Simulation summary

Within HSE06 hybrid DFT, CaCl2 (C2/m, No. 12) is found to have a formation energy per atom of -2.53 eV atom⁻¹. In the lab, CaCl2 (CaCl2 type, Pnnm) shows a formation enthalpy of -796 kJ/mol.

Within HSE06 hybrid DFT, Cs2HgPdCl6 (I4/mmm) is found to have a formation energy per atom of -1.33 eV atom⁻¹.

Within vdW-DF-cx, AuAlO2 (R-3m) is found to have a formation energy per atom of -1.99 eV atom⁻¹.

Within DFT (PBEsol), ScZnGeP (P4/nmm, No. 129) is found to have a formation energy per atom of -0.61 eV atom⁻¹.

KScTe2 (I4/mcm) was studied in r²SCAN+rVV10, where its formation energy per atom equals -1.32 eV atom⁻¹.

Within r²SCAN+rVV10, BaCuTeF (P4/nmm, No. 129) is found to have a formation energy per atom of -2.16 eV atom⁻¹.

Within r2SCAN meta-GGA, Ca2CuZn (Amm2, No. 38) is found to have a formation energy per atom of -0.18 eV atom⁻¹.

WC-type ZrTe was studied in r²SCAN+rVV10, where its formation energy per atom equals -1.07 eV atom⁻¹.

Na2BaMgBi2 (Pmc21, No. 26) was studied in r²SCAN+rVV10, where its formation energy per atom equals -0.71 eV atom⁻¹.

Within HSE06 hybrid DFT, Ta3Rh3ZnSb2 (Imm2, No. 44) is found to have a formation energy per atom of -0.60 eV atom⁻¹.

LiMoTc2 (Fm-3m, No. 225) was studied in r2SCAN meta-GGA, where its formation energy per atom equals 0.23 eV atom⁻¹.

ScNiOsH6 (F-43m, No. 216) was studied in r2SCAN meta-GGA, where its formation energy per atom equals -0.23 eV atom⁻¹.

Os2Ag3Al3 (P4/mmm, No. 123) was studied in r2SCAN meta-GGA, where its formation energy per atom equals -0.28 eV atom⁻¹.

Within r2SCAN meta-GGA, SrB2Se2S2 (Cc, No. 9) is found to have a formation energy per atom of -0.96 eV atom⁻¹.

Within r2SCAN meta-GGA, distorted infinite-layer CaFeO2 is found to have a formation energy per atom of -2.28 eV atom⁻¹.

Within r²SCAN+rVV10, K3S3Cl (Ama2, No. 40) is found to have a formation energy per atom of -1.29 eV atom⁻¹.

Within r²SCAN+rVV10, BaAg2Bi2 (P4/nmm, No. 129) is found to have a formation energy per atom of -0.47 eV atom⁻¹.

Li2CuUO4 (I4/mmm, No. 139) was studied in r²SCAN+U, where its formation energy per atom equals -2.41 eV atom⁻¹.

ilmenite-type CaSnO3 was studied in r²SCAN+rVV10, where its formation energy per atom equals -2.56 eV atom⁻¹.

ordered Rb2Ba0.5Ca0.5Ag (P3m1, No. 156) was studied in r²SCAN+rVV10, where its formation energy per atom equals -0.06 eV atom⁻¹.

Ti2Nb (P-3m1, No. 164) was studied in r2SCAN meta-GGA, where its formation energy per atom equals 0.07 eV atom⁻¹.

Within r2SCAN meta-GGA, KBH4 (P3m1, No. 156) is found to have a formation energy per atom of -0.43 eV atom⁻¹. In the lab, KBH4 (Fm-3m) shows a formation enthalpy of -227.4 kJ/mol (298 K).

BaMgMo2O8 (P-3m1, No. 164) was studied in r2SCAN meta-GGA, where its formation energy per atom equals -2.61 eV atom⁻¹.

PaCoGa2 (Cmcm, No. 63) was studied in r2SCAN meta-GGA, where its formation energy per atom equals -0.39 eV atom⁻¹.